{"formula": "amorphous SiO2 with 4.1 OH per nm²", "case": "reaction O-H* + Cu(hfac)2 → O-Cu(hfac)* + Hhfac (Cu(hfac)2 = bis(hexafluoroacetylacetonato)copper) at a full inhibitor layer of (dimethylamino)trimethylsilane (bound by SiMe3(NMe2) + H* → SiC3H9* + C2H7N; 2.8 per nm²), less one molecule per cell,, 1.45 nm² cell, gas at 10 Pa", "xc": "transition-state theory on r2SCAN+rVV10", "remark": "not checked against measurements; one patch of a glass that a learned potential made; the slab has a lower form; with estimated vibrations", "E_a for desorption of the gaseous product (Arrhenius, 250 °C) [eV]": 0.66, "log10 of the frequency factor for desorption of the gaseous product in s⁻¹ at 250 °C": 18.4, "log10 of the desorption rate constant of the gaseous product in s⁻¹ at 250 °C": 12.0}
{"formula": "a-HfO2 with an OH site density of 6.7 sites/nm²", "case": "reaction [C7H8N]* + HfCl4 → Cl* + [C7H8N]HfCl3 at a full inhibitor layer of p-toluidine (bound by toluidine + OH* → C7H8N* + H2O; 4.2 per nm²), in-plane cell area 1.19 nm², pressure of the gas 10 Pa", "xc": "transition-state theory on optB88-vdW//r2SCAN+rVV10", "remark": "not checked against measurements; one patch of a glass that a learned potential made; with estimated vibrations", "E_a for desorption of the gaseous product (Arrhenius, 250 °C) [eV]": 0.91, "log10 of the desorption rate constant of the gaseous product in s⁻¹ at 250 °C": 11.3}